r²SCAN, for the best-conducting or the mean polarisation gives MnNi₄Zn₃ in I4/mmm, tetragonal a ħω_p of the lowest plasmon (most conductive polarisation or polarisation average) of 12.77 eV.